According to DD-PBE0 on HSE06 geometries, the Mg_Si–P_C complex in 4H-SiC (P63mc) (4H polytype, charge 0, spin 1/2, on the quasi-cubic site of C and the quasi-cubic site of Si, about Cs symmetry, nucleus: Mg with 4 C at 2.03 to 2.53 Å and 1 P at 2.34 Å, part of the defect, 2.13 Å from the atom with the most spin) (remark: the isotropic part lacks core polarization) has an isotropic ²⁵Mg hyperfine coupling a of 3.12 MHz and an axial ²⁵Mg hyperfine coupling b (A∥ = a + 2b) of -2.98 MHz. According to DFT (r2SCAN), a Ga atom (bonded to 4 O; 3.64 Å from the defect) at interstitial H (charge -1; as H on metal; nearest metals Zn at 1.6 Å, Zn at 1.7 Å, Ga at 2.8 Å, Ga at 3.3 Å and Zn at 3.4 Å) in a-GaZnO (Ga:Zn = 1:1) (remark: such values missed their lab check; a learned potential made the glass; usually not the lowest form at this charge; includes a lasting rearrangement of the glass; the sign means little, as η is near 1) has a quadrupole coupling C_Q of ⁷¹Ga of -12.7 MHz and a field-gradient asymmetry η of 0.99. At the DFT (r2SCAN) level, a CuBiP2Se6 monolayer isostructural with monolayer CuInP2S6 (antipolar, alternating rows of cells oppositely polarized, at the polar structure's cell) (remark: not checked against measurements) shows an energy relative to the polar form of 10.2 meV per 10-atom cell. According to LC-ωPBE-D3(BJ)/SMD//B3LYP-D4 with no outer waters, the aqueous conversion of [V(C3H2O4)(H2O)4]⁺ (octahedral, triplet, ligand bound by 2 carboxyl O) to [V(C3H3O4)(OH)(H2O)4]⁺ (octahedral, triplet, ligand bound by 1 carboxyl O, protonated at carboxyl O) (balanced by liquid water; ligand, in any protonation state: malonate) (remark: not checked against measurements) has a standard Gibbs energy change at 25 °C of 19.9 kJ/mol.